## hydroxylated monoclinic HfO2(001), with 7.6 bridging OH per nm², surface O atom (bonded to 2 Hf, and to Si of the adsorbate; accepting an H bond from O; 0.1 Å below the adsorbate-free surface's top heavy atom) beside reacted SiMe3Cl (split into C3H9Si (on O) and Cl (on Hf)), coverage 0.95 per nm²
HSE06 ΔSCF on r²SCAN+rVV10 geometries results
remark: its lab check passed, but had no case like this; other products may be lower
O 1s BE (vs. E_vac of the adsorbate-free surface, one-point calibration to experiment): 536.23 eV
O 1s BE shift from the substrate signal: 0.92 eV

## clean (0001) surface of β-Si₃N₄, O atom (bonded to O, and to N of the surface) of intact adsorbed O2, adsorbate coverage of 0.67 per nm²
PBEsol ΔSCF on r²SCAN+rVV10 geometries results
remark: its lab check passed, but had no case like this; the surface is metastable, as it has a lower form; at best metastable, as a reacted form is lower; less sure, as electrons probably drifted into a level that the hole pulls down
O 1s BE (vs. E_vac of the adsorbate-free surface, one-point calibration to experiment): 539.65 eV

## bare tetragonal SrTiO3(001), TiO2-ended
HSE06 ΔSCF on r²SCAN+rVV10 geometries results
remark: its lab check passed, but had no case like this; the real surface's full reconstruction is left out
EB(O 1s) (interior site ~4 Å deep, E_vac = 0, calibrated to one experimental line): 534.10 eV

## hydroxylated m-ZrO₂(-111) at a bridging OH coverage of 4.5 nm⁻², surface O atom (bonded to H and Zr; accepting an H bond from O; 0.8 Å above the adsorbate-free surface's top heavy atom) beside intact adsorbed MeOH, adsorbate coverage of 0.75 per nm²
PBEsol ΔSCF on r²SCAN+rVV10 geometries results
remark: its lab check passed, but had no case like this; a bond of the surface opens
O 1s BE (vs. E_vac of the adsorbate-free surface, one-point calibration to experiment): 535.96 eV
O 1s BE shift from the substrate signal: 1.13 eV